compound, space group, functional, result
LaAg8Al4, "I4/mmm, No. 139", DFT-r2SCAN, absolute value of eQV_zz/h at the aluminum nucleus 2.94 MHz; highest nuclear quadrupole resonance frequency of aluminum 0.792 MHz
Ba2MgAu4In3, "P-4m2, No. 115", DFT-r2SCAN, absolute value of eQV_zz/h at the magnesium nucleus 7.34 MHz; highest nuclear quadrupole resonance frequency of magnesium 2.20 MHz
CsSb4Cl13, "I-4, No. 82", r2SCAN+rVV10, absolute value of eQV_zz/h at the antimony nucleus 321 MHz; highest nuclear quadrupole resonance frequency of antimony 95.4 MHz
ordered Ba0.5Sr0.5AuBi, "P-3m1, No. 164", r2SCAN+rVV10, absolute value of eQV_zz/h at the strontium nucleus 2.85 MHz; highest nuclear quadrupole resonance frequency of strontium 0.475 MHz; Vzz at the Bi nucleus -56.9 ×10²¹ V/m²; EFG asymmetry parameter η at the Bi site 0.00; absolute value of eQV_zz/h at the bismuth nucleus 581 MHz; highest nuclear quadrupole resonance frequency of bismuth 96.8 MHz
FrAtCl2, "R-3m, No. 166", r2SCAN+rVV10, absolute value of eQV_zz/h at the chlorine nucleus 39.4 MHz; highest nuclear quadrupole resonance frequency of chlorine 19.7 MHz
Ti5Ga3Al, P63/mcm, DFT-r2SCAN, absolute value of eQV_zz/h at the aluminum nucleus 2.69 MHz; highest nuclear quadrupole resonance frequency of aluminum 0.806 MHz
CuInAt4, I-4, r2SCAN+rVV10, absolute value of eQV_zz/h at the indium nucleus 8.80 MHz; highest nuclear quadrupole resonance frequency of indium 1.47 MHz; Vzz at the At nucleus 110 ×10²¹ V/m²; EFG asymmetry parameter η at the At site 0.67
BiMgF5, P21/c, DFT-r2SCAN, absolute value of eQV_zz/h at the magnesium nucleus 5.35 MHz; highest nuclear quadrupole resonance frequency of magnesium 1.53 MHz
Ba2Sc2As2O, I4/mmm, DFT-r2SCAN, absolute value of eQV_zz/h at the scandium nucleus 23.7 MHz; highest nuclear quadrupole resonance frequency of scandium 4.86 MHz; Vzz at the As nucleus 0.68 ×10²¹ V/m²; EFG asymmetry parameter η at the As site 0.00; absolute value of eQV_zz/h at the arsenic nucleus 5.12 MHz; highest nuclear quadrupole resonance frequency of arsenic 2.56 MHz
TlUSeS2, "Pmmn, No. 59", r2SCAN+rVV10, absolute value of eQV_zz/h at the sulfur nucleus 1.32 MHz; highest nuclear quadrupole resonance frequency of sulfur 0.661 MHz
La2MgCo5B2, "P4/mbm, No. 127", DFT-r2SCAN, absolute value of eQV_zz/h at the magnesium nucleus 2.16 MHz; highest nuclear quadrupole resonance frequency of magnesium 0.627 MHz; Vzz at the B nucleus 0.34 ×10²¹ V/m²; EFG asymmetry parameter η at the B site 0.33; absolute value of eQV_zz/h at the boron nucleus 0.339 MHz; highest nuclear quadrupole resonance frequency of boron 0.172 MHz
CaAgBiCl6, P-31c, r2SCAN+rVV10, absolute value of eQV_zz/h at the chlorine nucleus 18.8 MHz; highest nuclear quadrupole resonance frequency of chlorine 10.3 MHz
LiGe2MoO6, C2/c, r2SCAN+U, absolute value of eQV_zz/h at the germanium nucleus 37.6 MHz; highest nuclear quadrupole resonance frequency of germanium 6.25 MHz; Vzz at the Mo nucleus -2.32 ×10²¹ V/m²; EFG asymmetry parameter η at the Mo site 0.79; absolute value of eQV_zz/h at the molybdenum nucleus 1.23 MHz; highest nuclear quadrupole resonance frequency of molybdenum 0.338 MHz
LaPt3Al2, "P6/mmm, No. 191", DFT-r2SCAN, absolute value of eQV_zz/h at the aluminum nucleus 8.93 MHz; highest nuclear quadrupole resonance frequency of aluminum 2.68 MHz
Mg2AuZn, "Cmcm, No. 63", DFT-r2SCAN, absolute value of eQV_zz/h at the zinc nucleus 18.7 MHz; highest nuclear quadrupole resonance frequency of zinc 5.19 MHz
NaMgGa(SO4)3, "R3c, No. 161", DFT-r2SCAN, absolute value of eQV_zz/h at the magnesium nucleus 0.917 MHz; highest nuclear quadrupole resonance frequency of magnesium 0.275 MHz; Vzz at the Ga nucleus -0.067 ×10²¹ V/m²; EFG asymmetry parameter η at the Ga site 0.00; absolute value of eQV_zz/h at the gallium nucleus 0.277 MHz; highest nuclear quadrupole resonance frequency of gallium 0.139 MHz